Calculations on a Ga atom (bonded to 4 O at 1.82 to 1.89 Å) in a-In-Ga-O (cation ratio In:Ga = 1:2) (sample 5, generated by quenching, no defect introduced) with LAK on r²SCAN geometries (remark: such values missed their lab check; a learned potential made the glass) yield a ⁷¹Ga quadrupole coupling constant (C_Q) of -15.3 MHz.
Calculations on a Ga atom (bonded to 5 O at 1.88 to 2.01 Å) in a-In-Ga-O (cation ratio In:Ga = 1:5) (sample 8, generated by quenching, no defect introduced) with r²SCAN with semicore states (remark: such values missed their lab check; a learned potential made the glass; the sign means little, as η is near 1) yield a ⁷¹Ga quadrupole coupling constant (C_Q) of 14.1 MHz.
Calculations on a Ga atom (bonded to 4 O; 2.52 Å from the defect) at interstitial H (charge +1; as a hydroxyl; nearest metals Zn at 2.4 Å, Ga at 2.4 Å, Ga at 2.5 Å, Zn at 2.6 Å and Ga at 2.7 Å) in amorphous Ga-Zn oxide (Ga:Zn = 2:1) with LAK on r²SCAN geometries (remark: such values missed their lab check; a learned potential made the glass) yield a ⁷¹Ga quadrupole coupling constant (C_Q) of -11.1 MHz.
With LAK on r²SCAN geometries, we obtain for a Ga atom (bonded to 4 O; 2.52 Å from the defect) at interstitial H (charge +1; as a hydroxyl; nearest metals Ga at 2.5 Å, Ga at 2.5 Å, Zn at 2.9 Å, In at 3.0 Å and In at 4.0 Å) in amorphous In-Ga-Zn-O (In:Ga:Zn = 1:2:1) (remark: such values missed their lab check; a learned potential made the glass; includes a lasting rearrangement of the glass) a ⁷¹Ga quadrupole coupling constant (C_Q) of 21.2 MHz.
With LAK on r²SCAN geometries, we obtain for a Ga atom (bonded to 4 O at 1.81 to 1.85 Å) in a-Ga-Zn-O (cation ratio Ga:Zn = 1:1) (sample 7, generated by quenching, no defect introduced) (remark: such values missed their lab check; a learned potential made the glass) a ⁷¹Ga quadrupole coupling constant (C_Q) of -11.6 MHz.
With r²SCAN with semicore states, we obtain for a Ga atom (bonded to 4 O at 1.82 to 1.85 Å) in amorphous In-Ga-Zn-O (In:Ga:Zn = 1:4:1) (sample 8, generated by quenching, no defect introduced) (remark: such values missed their lab check; a learned potential made the glass) a ⁷¹Ga quadrupole coupling constant (C_Q) of 12.7 MHz.
With LAK on r²SCAN geometries, we obtain for a Ga atom (bonded to 4 O; 2.92 Å from the defect) at interstitial H (charge +1; as a hydroxyl; nearest metals Ga at 2.5 Å, In at 2.7 Å, Ga at 2.9 Å, In at 3.1 Å and Zn at 3.1 Å) in amorphous InGaZnO4 cooled from the melt at 3 K/ps (remark: such values missed their lab check; a learned potential made the glass) a ⁷¹Ga quadrupole coupling constant (C_Q) of 20.2 MHz.
Calculations on a Ga atom (bonded to 5 O; 3.54 Å from the defect) at interstitial H (charge +1; as a hydroxyl; nearest metals Ga at 2.4 Å, Ga at 2.5 Å, Ga at 2.6 Å, In at 2.8 Å and Zn at 2.8 Å) in amorphous In-Ga-Zn-O (In:Ga:Zn = 2:3:1) with LAK on r²SCAN geometries (remark: such values missed their lab check; a learned potential made the glass; the sign means little, as η is near 1) yield a ⁷¹Ga quadrupole coupling constant (C_Q) of 16.6 MHz.
Calculations on a Ga atom (bonded to 4 O; 3.54 Å from the defect) at an O vacancy holding one H (charge -1; as H on metal; the missing O was bonded to 2 In and 2 Zn; nearest metals Zn at 1.7 Å, Zn at 1.9 Å, In at 2.4 Å, Zn at 2.5 Å and Ga at 3.2 Å) in amorphous In-Ga-Zn-O (In:Ga:Zn = 3:1:1) with LAK on r²SCAN geometries (remark: such values missed their lab check; a learned potential made the glass; it may ionize in a larger cell; metals trap two of the electrons, and in HSE06 such forms are almost never as stable as charge +1; includes a lasting rearrangement of the glass) yield a ⁷¹Ga quadrupole coupling constant (C_Q) of -22.6 MHz.
Calculations on a Ga atom (bonded to 5 O; 3.52 Å from the defect) at an O vacancy (charge 0; the missing O was bonded to 1 In and 2 Ga; nearest metals Ga at 1.5 Å, In at 1.6 Å, Ga at 2.6 Å, Ga at 3.3 Å and In at 3.4 Å) in a-In-Ga-O (cation ratio In:Ga = 1:1) with HSE06 on r²SCAN geometries (remark: such values missed their lab check; a learned potential made the glass) yield a ⁷¹Ga quadrupole coupling constant (C_Q) of 21.9 MHz.
Calculations on a Ga atom (neighbours O at 1.90, 1.93, 2.04, 2.05, 2.10 and 2.12 Å; nearest metal Ga at 2.87 Å; 2.66 Å from the defect) at interstitial H (charge +1; as a hydroxyl; nearest metals Ga at 2.3 Å, Ga at 2.6 Å, Ga at 2.7 Å, Ga at 2.7 Å and Ga at 2.9 Å) in Ga2O3 in the amorphous phase with HSE06 on r²SCAN geometries (remark: such values missed their lab check; a learned potential made the glass) yield a ⁷¹Ga quadrupole coupling constant (C_Q) of 9.4 MHz and an EFG tensor asymmetry of 0.76.
With LAK on r²SCAN geometries, we obtain for a Ga atom (bonded to 4 O; 3.11 Å from the defect) at an O vacancy holding one H (charge -1; as H on metal; the missing O was bonded to 3 In; nearest metals In at 2.1 Å, In at 2.6 Å, In at 2.6 Å, Ga at 2.6 Å and Ga at 3.1 Å) in amorphous In-Ga-Zn oxide (In:Ga:Zn = 2:1:3) (remark: such values missed their lab check; a learned potential made the glass; the structure isn't a minimum in HSE06; it may ionize in a larger cell; metals trap two of the electrons, and in HSE06 such forms are almost never as stable as charge +1; the sign means little, as η is near 1) a ⁷¹Ga quadrupole coupling constant (C_Q) of 20.1 MHz.
With LAK on r²SCAN geometries, we obtain for a Ga atom (bonded to 5 O; 3.67 Å from the defect) at interstitial H (charge -1; as H on metal; nearest metals Ga at 1.6 Å, Ga at 2.1 Å, Ga at 2.5 Å, Ga at 3.0 Å and Ga at 3.7 Å) in a-Ga-Zn-O (cation ratio Ga:Zn = 5:1) (remark: such values missed their lab check; a learned potential made the glass; usually not the lowest form at this charge; includes a lasting rearrangement of the glass) a ⁷¹Ga quadrupole coupling constant (C_Q) of -27.5 MHz.
With LAK on r²SCAN geometries, we obtain for a Ga atom (bonded to 4 O; 3.94 Å from the defect) at an O vacancy (charge +2; the missing O was bonded to 4 In; nearest metals In at 1.8 Å, In at 2.3 Å, In at 2.5 Å, In at 2.8 Å and Ga at 3.5 Å) in a-In-Ga-O (cation ratio In:Ga = 2:1) (remark: such values missed their lab check; a learned potential made the glass; includes a lasting rearrangement of the glass) a ⁷¹Ga quadrupole coupling constant (C_Q) of 22.7 MHz.
Calculations on a Ga atom (bonded to 4 O; 3.99 Å from the defect) at interstitial H (charge +1; as a hydroxyl; nearest metals Zn at 2.2 Å, Ga at 2.5 Å, Zn at 2.5 Å, Zn at 2.9 Å and Ga at 3.0 Å) in a-Ga-Zn-O (cation ratio Ga:Zn = 1:2) with HSE06 on r²SCAN geometries (remark: such values missed their lab check; a learned potential made the glass) yield a ⁷¹Ga quadrupole coupling constant (C_Q) of -13.5 MHz.
Calculations on a Ga atom (bonded to 4 O; to 6 O without the defect; 2.49 Å from the defect) at an O vacancy holding one H (charge +1; as H on metal; the missing O was bonded to 3 In and 1 Ga; nearest metals In at 2.0 Å, In at 2.4 Å, Ga at 2.5 Å, In at 2.6 Å and In at 2.8 Å) in a-In-Ga-O (cation ratio In:Ga = 3:1) with r²SCAN (remark: such values missed their lab check; a learned potential made the glass; includes a lasting rearrangement of the glass) yield a ⁷¹Ga quadrupole coupling constant (C_Q) of 27.6 MHz and an EFG tensor asymmetry of 0.26.
Calculations on a Ga atom (bonded to 4 O at 1.82 to 1.89 Å) (the higher in coupling of 2 such) in amorphous In-Ga-Zn oxide (In:Ga:Zn = 1:3:6) (defect-free, quenched sample 7) with LAK on r²SCAN geometries (remark: such values missed their lab check; a learned potential made the glass) yield a ⁷¹Ga quadrupole coupling constant (C_Q) of 17.0 MHz.
Calculations on a Ga atom (bonded to 4 O; 3.12 Å from the defect) at an O vacancy with one H 3.5 Å away (charge -1; as H on metal; the missing O was bonded to 1 Ga and 3 Zn; the metals nearest to the vacant site are Zn at 1.5 Å, Ga at 1.7 Å, Zn at 2.0 Å, In at 3.3 Å and Ga at 3.5 Å) in amorphous In-Ga-Zn-O (In:Ga:Zn = 3:2:1) with HSE06 on r²SCAN geometries (remark: such values missed their lab check; a learned potential made the glass; metals trap two of the electrons, and in HSE06 such forms are almost never as stable as charge +1) yield a ⁷¹Ga quadrupole coupling constant (C_Q) of 13.1 MHz.
With r²SCAN, we obtain for a Ga atom (bonded to 4 O; 3.32 Å from the defect) at an O vacancy holding one H (charge -1; as H on metal; the missing O was bonded to 2 Ga and 1 Zn; nearest metals Ga at 1.6 Å, Zn at 2.0 Å, Ga at 2.9 Å, Zn at 3.0 Å and Zn at 3.3 Å) in a-Ga-Zn-O (cation ratio Ga:Zn = 1:5) (remark: such values missed their lab check; a learned potential made the glass; metals trap two of the electrons, and in HSE06 such forms are almost never as stable as charge +1) a ⁷¹Ga quadrupole coupling constant (C_Q) of -18.9 MHz and an EFG tensor asymmetry of 0.73.
With r²SCAN, we obtain for a Ga atom (with a share of the trapped electrons; neighbours O at 1.89, 1.90 and 2.00 Å; nearest metal Ga at 2.65 Å; 1.51 Å from the defect) at an O vacancy (charge 0; the missing O was bonded to 2 Ga and 2 Zn; nearest metals Ga at 1.5 Å, Ga at 1.6 Å, Zn at 2.5 Å, Zn at 2.8 Å and Zn at 3.3 Å) in amorphous In-Ga-Zn oxide (In:Ga:Zn = 1:1:4) (remark: such values missed their lab check; a learned potential made the glass; includes a lasting rearrangement of the glass; the sign means little, as η is near 1) a ⁷¹Ga quadrupole coupling constant (C_Q) of 18.1 MHz and an EFG tensor asymmetry of 0.81.